Crystal & Symmetry & Method & Volume [Å³ per atom] \\
\hline
orthorhombic Be$_2$OTe & Cmmm & r²SCAN & 14.4 \\
tetragonal AlPSe$_4$ & I$\bar{4}$ & LDA & 24.2 \\